DFT results

r²SCAN run on tetragonal AgGaV (P4/nmm), W replacing vanadium, 1/8 substitution finished: length of lattice vector a = 3.134 angstrom, lattice constant c = 9.341 angstrom, average distance from the dopant site to its 9 nearest neighbors = 2.629 angstrom, ΔV_atom/V_atom = 0.923 %
r²SCAN run on AgCu5 (P4/mmm) finished: density of states within about 0.4 eV of the Fermi energy = 0.281 states/eV per atom